First-principles data

[PBEsol ΔSCF on HSE06 geometries] amorphous Al2O3 on an amorphous In3GaZn2O8 substrate, Zn atom (bonded to 4 O at 1.92 to 2.20 Å; 2.9 Å from the defect's centre; 1.8 Å into the amorphous In3GaZn2O8 from the interface) at an In vacancy with added H (charge 0; 1.7 Å into the amorphous In3GaZn2O8 from the interface) in a stack (remark: atoms' shifts narrowly missed their lab check; one small model of the interface): Zn 2p core-level shift (CLS) referenced to the same atom in the defect-free cell = 0.08 eV, Zn 2p ΔBE, initial-state part (with defect minus without, same atom) = 0.03 eV, final-state (screening) contribution to the Zn 2p binding energy shift relative to the same atom in the defect-free structure = 0.05 eV
[HSE06 ΔSCF on r²SCAN geometries] amorphous In-Zn oxide (In:Zn = 1:5), Zn atom (with a share of the trapped electrons; neighbours O at 2.01, 2.01 and 2.04 Å; nearest metal Zn at 2.60 Å; 1.99 Å from the defect) at an O vacancy (charge 0; the missing O was bonded to 1 In and 3 Zn; nearest metals Zn at 1.7 Å, Zn at 1.9 Å, Zn at 2.0 Å, In at 2.6 Å and Zn at 3.1 Å) (remark: not checked against measurements; a learned potential made the glass; it may ionize in a larger cell): Zn 2p binding energy relative to the average for zinc in the defect-free film = -0.56 eV
[r²SCAN ΔSCF] amorphous In-Zn-O with In:Zn = 1:2, Zn atom (neighbours O at 1.84, 1.92 and 1.93 Å; nearest metal Zn at 2.79 Å; 2.15 Å from the defect) at an O vacancy (charge +2; the missing O was bonded to 2 In and 2 Zn; nearest metals Zn at 2.2 Å, In at 2.5 Å, Zn at 2.6 Å, In at 2.6 Å and Zn at 3.3 Å) (remark: not checked against measurements; a learned potential made the glass; without the cell's charged background, about 0.2 eV higher per unit of positive charge): Zn 2p binding energy relative to the average for zinc in the defect-free film = 0.86 eV
[LAK ΔSCF on r²SCAN geometries] amorphous Ga-Zn-O with Ga:Zn = 1:2, Zn atom (neighbours O at 1.98 and 2.10 Å; H at 1.56 Å; nearest metal Zn at 2.71 Å; 1.56 Å from the defect) at an O vacancy with one H 2.6 Å away (charge -1; as H on metal; the missing O was bonded to 4 Zn; the metals nearest to the vacant site are Zn at 1.5 Å, Zn at 1.6 Å, Zn at 1.8 Å, Zn at 2.1 Å and Zn at 3.5 Å) (remark: not checked against measurements; a learned potential made the glass; metals trap two of the electrons, and in HSE06 such forms are almost never as stable as charge +1; without the cell's charged background, about 0.2 eV higher per unit of positive charge): Zn 2p binding energy relative to the average for zinc in the defect-free film = 0.03 eV
[r²SCAN ΔSCF] In-Ga-Zn oxide (amorphous, 1:3:2 metal atomic ratio), Zn atom (with a share of the trapped electrons; neighbours O at 1.96, 2.02 and 2.10 Å; nearest metal Zn at 2.48 Å; 1.66 Å from the defect) at an O vacancy with one H 2.6 Å away (charge -1; as H on metal; the missing O was bonded to 1 Ga and 3 Zn; the metals nearest to the vacant site are Ga at 1.5 Å, Zn at 1.7 Å, Zn at 1.8 Å, Zn at 3.0 Å and Ga at 3.3 Å) (remark: not checked against measurements; a learned potential made the glass; metals trap two of the electrons, and in HSE06 such forms are almost never as stable as charge +1; without the cell's charged background, about 0.2 eV higher per unit of positive charge): Zn 2p binding energy relative to the average for zinc in the defect-free film = 0.04 eV
[r²SCAN ΔSCF] amorphous In-Ga-Zn oxide (In:Ga:Zn = 1:1:4), metal with a share of the trapped electrons at an O vacancy (charge 0) (remark: not checked against measurements; a learned potential made the glass): average Zn 2p binding energy shift for 22 sites occupied by Zn, with respect to the Zn average in the defect-free film = 0.16 eV, lowest shift in Zn 2p core-electron binding energy (ΔCEBE) among 22 zinc sites, measured from the zinc mean in the defect-free film = -0.19 eV, maximum ΔEB(Zn 2p) over 22 Zn-occupied sites, referenced to the mean for Zn in the defect-free film = 0.81 eV, 1σ spread of the Zn 2p core-level binding-energy shift over 22 sites where that atom is Zn = 0.27 eV
[r²SCAN ΔSCF] In-Ga-Zn oxide (amorphous, 1:2:1 metal atomic ratio), Zn atom (neighbours O at 1.94, 1.96 and 2.05 Å; H at 1.66 Å; nearest metal Ga at 2.91 Å; 1.66 Å from the defect) at an O vacancy holding one H (charge +1; as H on metal; the missing O was bonded to 1 In and 2 Zn; nearest metals Zn at 1.9 Å, In at 1.9 Å, Zn at 1.9 Å, Ga at 3.5 Å and Ga at 3.7 Å) (remark: not checked against measurements; a learned potential made the glass; includes a lasting rearrangement of the glass; without the cell's charged background, about 0.2 eV higher per unit of positive charge): Zn 2p binding energy relative to the average for zinc in the defect-free film = 0.56 eV
[r²SCAN ΔSCF] In-Ga-Zn oxide (amorphous, 1:4:1 metal atomic ratio), Zn atom (with a share of the trapped electrons; neighbours O at 1.98, 2.00 and 2.12 Å; nearest metal Ga at 2.47 Å; 1.71 Å from the defect) at an O vacancy (charge 0; the missing O was bonded to 1 In, 2 Ga and 1 Zn; nearest metals Ga at 1.5 Å, Zn at 1.7 Å, Ga at 2.3 Å, In at 2.3 Å and Ga at 3.5 Å) (remark: not checked against measurements; a learned potential made the glass): Zn 2p binding energy relative to the average for zinc in the defect-free film = -0.35 eV
[LAK ΔSCF on r²SCAN geometries] In-Ga-Zn oxide (amorphous, 4:2:3 metal atomic ratio), Zn atom (neighbours O at 1.92, 2.00 and 2.06 Å; H at 1.64 Å; nearest metal Zn at 2.98 Å; 1.64 Å from the defect) at an O vacancy holding one H (charge -1; as H on metal; the missing O was bonded to 2 In and 2 Zn; nearest metals In at 1.7 Å, In at 2.1 Å, Zn at 2.3 Å, Zn at 2.3 Å and In at 3.2 Å) (remark: not checked against measurements; a learned potential made the glass; metals trap two of the electrons, and in HSE06 such forms are almost never as stable as charge +1; without the cell's charged background, about 0.2 eV higher per unit of positive charge): Zn 2p binding energy relative to the average for zinc in the defect-free film = -0.04 eV
[HSE06 ΔSCF on r²SCAN geometries] amorphous Ga-Zn-O with Ga:Zn = 5:1, Zn atom (neighbours O at 1.95, 1.96 and 1.97 Å; H at 1.70 Å; nearest metal Ga at 2.96 Å; 1.7 Å from the defect) at interstitial H (charge -1; as H on metal; nearest metals Zn at 1.7 Å, Ga at 1.7 Å, Ga at 2.6 Å, Ga at 2.6 Å and Ga at 3.3 Å) (remark: not checked against measurements; a learned potential made the glass; usually not the lowest form at this charge; without the cell's charged background, about 0.2 eV higher per unit of positive charge): Zn 2p binding energy relative to the average for zinc in the defect-free film = 0.08 eV
[LAK ΔSCF on r²SCAN geometries] In-Ga-Zn oxide (amorphous, 3:1:2 metal atomic ratio), Zn atom (neighbours O at 1.95, 1.96 and 2.03 Å; H at 1.63 Å; nearest metal Ga at 2.90 Å; 1.63 Å from the defect) at an O vacancy holding one H (charge -1; as H on metal; the missing O was bonded to 1 In and 2 Zn; nearest metals Zn at 1.8 Å, Zn at 2.0 Å, In at 2.1 Å, In at 3.3 Å and Ga at 3.4 Å) (remark: not checked against measurements; a learned potential made the glass; it may ionize in a larger cell; metals trap two of the electrons, and in HSE06 such forms are almost never as stable as charge +1; without the cell's charged background, about 0.2 eV higher per unit of positive charge): Zn 2p binding energy relative to the average for zinc in the defect-free film = 0.49 eV
[r²SCAN ΔSCF] cubic zinc sulfide, defect pair of the sulfur vacancy and the zinc vacancy, charge 0, atom: Zn with 3 S at 2.24 to 2.27 Å, 2.9 Å from the defect (remark: such values missed their lab check, which had only other elements): EB(Zn 2p) − EB(Zn 2p, perfect crystal) = 0.76 eV, initial-state component of the zinc 2p XPS chemical shift, referenced to the defect-free host = 0.72 eV, final-state term of the Zn 2p CLS (referenced to the defect-free bulk) = 0.04 eV
[HSE06 ΔSCF] amorphous HfO2 on an amorphous In3GaZn2O8 substrate, Zn atom (bonded to 4 O at 1.89 to 1.98 Å; 3.9 Å from the defect's centre; 0.3 Å into the amorphous In3GaZn2O8 from the interface) at interstitial O (charge 0; 0.4 Å into the amorphous In3GaZn2O8 from the interface) in a stack (remark: atoms' shifts narrowly missed their lab check; one small model of the interface): Zn 2p core-level shift (CLS) referenced to the same atom in the defect-free cell = -0.07 eV
[r²SCAN ΔSCF] zinc-blende GaAs (F-43m), Zn on Ga's site next to interstitial Li, charge 0, atom: Zn with 4 As at 2.43 to 2.50 Å and 1 Li at 2.79 Å, part of the defect (remark: such values missed their lab check, which had only other elements; one k-point can split like atoms by about 0.3 eV): Zn 2p binding energy minus that of zinc substituting for gallium in charge state -1 = 0.36 eV, Zn 2p BE shift due to initial-state effects, relative to the Zn-on-Ga defect at q = -1 = 0.37 eV, core-hole screening contribution to the Zn 2p binding-energy shift with respect to substitutional Zn_Ga with charge -1 = -0.01 eV
[r²SCAN ΔSCF] amorphous Ga-Zn-O with Ga:Zn = 2:1, Zn atom (with a share of the trapped electrons; neighbours O at 2.02 and 2.14 Å; H at 1.75 Å; nearest metal Ga at 2.42 Å; 1.16 Å from the defect) at an O vacancy with one H 2.3 Å away (charge -1; as H on metal; the missing O was bonded to 2 Ga and 1 Zn; the metals nearest to the vacant site are Zn at 1.2 Å, Ga at 1.7 Å, Ga at 2.5 Å, Ga at 3.0 Å and Ga at 3.1 Å) (remark: not checked against measurements; a learned potential made the glass; metals trap two of the electrons; without the cell's charged background, about 0.2 eV higher per unit of positive charge): Zn 2p binding energy relative to the average for zinc in the defect-free film = 0.31 eV
[HSE06 ΔSCF on r²SCAN geometries] amorphous InGaZnO4 (cooled at 3 K/ps), metal with a share of the trapped electrons at an O vacancy holding one H (charge -1; with two electrons trapped on metals) (remark: not checked against measurements; a learned potential made the glass; without the cell's charged background, about 0.2 eV higher per unit of positive charge; most sites may ionize in a larger cell; most sites are probably less stable than at charge +1): average Zn 2p binding energy shift for 9 sites occupied by Zn, with respect to the Zn average in the defect-free film = -0.17 eV, lowest shift in Zn 2p core-electron binding energy (ΔCEBE) among 9 zinc sites, measured from the zinc mean in the defect-free film = -0.49 eV, maximum ΔEB(Zn 2p) over 9 Zn-occupied sites, referenced to the mean for Zn in the defect-free film = 0.03 eV
[LAK ΔSCF on r²SCAN geometries] amorphous In-Zn-O with In:Zn = 1:1, Zn atom (neighbours O at 2.06, 2.07, 2.09 and 2.29 Å; H at 1.74 Å; nearest metal Zn at 2.78 Å; 1.74 Å from the defect) at an O vacancy with one H 2.3 Å away (charge -1; as H on metal; the missing O was bonded to 1 In and 3 Zn; the metals nearest to the vacant site are In at 1.9 Å, Zn at 2.0 Å, Zn at 2.2 Å, Zn at 2.2 Å and In at 3.0 Å) (remark: not checked against measurements; a learned potential made the glass; it may ionize in a larger cell; metals trap two of the electrons, and in HSE06 such forms are almost never as stable as charge +1; without the cell's charged background, about 0.2 eV higher per unit of positive charge): Zn 2p binding energy relative to the average for zinc in the defect-free film = 0.03 eV
[HSE06 ΔSCF on r²SCAN geometries] amorphous In-Ga-Zn oxide (In:Ga:Zn = 2:3:1), Zn atom (neighbours O at 1.91, 1.97, 2.01 and 2.05 Å; nearest metal Ga at 2.85 Å; 1.71 Å from the defect) at an O vacancy (charge +2; the missing O was bonded to 1 In, 1 Ga and 1 Zn; nearest metals Zn at 1.7 Å, Ga at 1.9 Å, In at 2.3 Å, Ga at 3.5 Å and Ga at 3.8 Å) (remark: not checked against measurements; a learned potential made the glass; without the cell's charged background, about 0.2 eV higher per unit of positive charge): Zn 2p binding energy relative to the average for zinc in the defect-free film = 0.63 eV
[r²SCAN ΔSCF] In-Ga-Zn oxide (amorphous, 5:1:6 metal atomic ratio), Zn atom (neighbours O at 1.91, 1.93, 2.09 and 2.12 Å; nearest metal Zn at 2.80 Å), defect-free, quenched sample 7 (remark: not checked against measurements; a learned potential made the glass): Zn 2p binding energy relative to the average for zinc in the defect-free film = 0.57 eV